DFT results

single Ru adatom on Si(111), with one CH3 on each top Si atom, unreacted with the surface
functional: DFT (PBEsol)
remark: the same calculation in r2SCAN+rVV10 missed its lab check; may include a change of the surface itself; an atom lies within the surface
E_bind vs. free atom (> 0 if bound): 6.27 eV